Calculated properties

With HSE06, we obtain for BH2NO (P1) a calculated minimum direct band gap of 5.46 eV.
With r²SCAN+U, we obtain for dysprosium manganite (P6_3cm) a shear modulus of 78 GPa and an elastic modulus of 202 GPa.
With r2SCAN, we obtain for HgKSbTe3 (P2_1/c) an electronic contribution to the dielectric constant from r2SCAN of 9.19.
With r²SCAN+rVV10, we obtain for a (2 2 1)-oriented surface of In2Ir4Nb3Sb3 (P-43m) (remark: may be polar) a surface energy per unit area of 2.0 J m-2.
Calculations on C2SiV3 (P6_3/mmc) with r2SCAN yield a spin polarization P of the electric current (P < 0 for minority spin) of 0.00 %, a ħω_p (minimum over directions) of 2.72 eV, an ωp (maximum over directions) of 4.80 eV, a product of bulk resistivity and electron mean free path of 10.4 10⁻¹⁶ Ω m², a best-axis resistivity scaling figure of merit ρ0 × λ of 8.4 10⁻¹⁶ Ω m² and a resistivity scaling figure of merit ρ0 × λ (worst axis) of 19.1 10⁻¹⁶ Ω m².
Calculations on layered perovskite Ca3O7Ti2 with HSEsol yield a mean atomic volume of 12 Å^3/atom.
Calculations on kyanite (Al2SiO5) (P-1) (temperature: 300) with Boltzmann equation in the hybrid HSE06 yield an average lattice thermal conductivity at 300 K from the Boltzmann transport equation (HSE06) of 22.06 W/(m·K), a HSE06 lattice thermal conductivity along the least conductive direction at 300 K of 20.1 W/(m·K), a lattice thermal conductivity anisotropy ratio κ_max/κ_min at 300 K (BTE, HSE06) of 1.26, an average fractional linewidth Γ/ω at T = 300 K from the HSE06 phonon BTE of 0.80 % and a ratio of coherences' conductivity κC to total lattice thermal conductivity at 300 K (Boltzmann equation, HSE06) of 3.92 %. As measured, Al2SiO5 (P-1) has a thermal conductivity of 14.1 W/(m K) (kyanite, 298 K, mean over directions, natural).
With Boltzmann equation in the hybrid HSE06, we obtain for CrF2MgO8P2V (P-1) a relative coherence contribution to the lattice thermal conductivity at 300 K (HSE06) of 5.00 % and an average frequency-normalised phonon broadening at 300 K at the HSE06 level of 1.7 %.
Calculations on CuH2Li (R-3m) with r2SCAN yield a theoretical density of 3.40 g/cm³, an E_hull (compound itself excluded from the hull) of 103 meV atom⁻¹ and a cohesive energy of 2.67 eV atom⁻¹.
With r²SCAN+rVV10, we obtain for ordered Mg0.25Zn0.75SiP2 (P-4) an enthalpy of formation of -0.4 eV atom⁻¹.
With r2SCAN, we obtain for Ba5Bi6O18 (R3) an enthalpy of formation of -1.8 eV atom⁻¹.
Calculations on Na9RhSi6O18 (R3c) with HSE06 yield a calculated band-gap energy of 4.5 eV.